crystal	system	method	remark	electric quadrupole coupling constant C_Q of the O-17 nucleus [MHz]
amorphous InGaZnO4 (cooled at 270 K/ps)	O atom (bonded to 1 In, 2 Ga and 1 Zn; 3.04 Å from the defect) at an O vacancy (charge 0; the missing O was bonded to 1 In, 1 Ga and 1 Zn; nearest metals Ga at 1.6 Å, In at 2.4 Å, Zn at 2.5 Å, Zn at 2.8 Å and In at 3.0 Å)	LAK on r2SCAN geometries	such values missed their lab check; a learned potential made the glass; it may ionize in a larger cell	-2.07